Simulation summary

formula; symmetry; method; energy of mixing from Ba4Hg2AsP3 and Ba4Zn2AsP3 in the P1 structure [meV/atom]
Ba8Zn3HgAs2P6; No. 1; PBEsol; 3.336